formula & space group & method & imaginary part of the interband dielectric function at 0.5 eV & imaginary part of the interband dielectric function at 0.75 eV & imaginary part of the interband dielectric function at 1 eV & imaginary part of the interband dielectric function at 1.25 eV & imaginary part of the interband dielectric function at 1.5 eV & imaginary part of the interband dielectric function at 2 eV \\
\hline
Mg4Ta3NbN8 & R-3m, no. 166 & r2SCAN & 2.5 & 0.72 & 0.40 & 0.35 & 0.37 & 0.35 \\
LaTa4N6 & Cmcm, no. 63 & r2SCAN & 21 & 14 & 13 & 16 & 28 & 19 \\